First-principles data

Within BEEF-vdW, Ru₃Al₅ in Amm2 is found to have a volume of 14.5 Å³/atom. Within SevenNet-l3i5 (machine-learned potential), Pt₃Au₂Cu in P3̄m1 (-1.5% uniaxial strain along [1-100], other dimensions held) is found to have a lowest optical phonon at the zone centre (negative if imaginary) of 22.18 cm⁻¹. Ag₂RuBr₆ in Fm3̄m (on the lattice of K2RuBr6) was studied in PBEsol, where its density of states within about 0.2 eV of the Fermi level equals 0.469 states/eV per atom, its spin polarisation near the Fermi level equals -87.10 % and its largest spin moment on one atom equals 1.276 μB. La₃ScS in Pm3̄m was studied in PBEsol, where its energy of formation equals -0.65 eV/atom. Within PET-OMAD-S (machine-learned potential), MgLaRh₄ in F4̄3m is found to have a shear modulus (Hill average) of 39.05 GPa, a Young's modulus (Hill average) of 107.8 GPa, an elastic constant C11 of 189.0 GPa, an elastic constant C12 of 130.7 GPa, an elastic constant C44 of 47.49 GPa and a Poisson's ratio (Hill average) of 0.380. MgCd₂HgS₄ in Pm (-1.2% uniaxial strain along [001]) was studied in MS-PBEl, where its energy relative to the unstrained cell equals 0.628 meV/atom and its uniaxial stress, positive in tension equals -0.579 GPa. EuSrSb₂As₂ in Pm was studied in LDA+U, where its net moment equals 1.15 μB/atom. PbGe2S2Se in Cmc21 (on the lattice of PbSn2S2Se) was studied in r2SCAN (remark: without LO-TO splitting), where its top optical phonon equals 315 cm-1.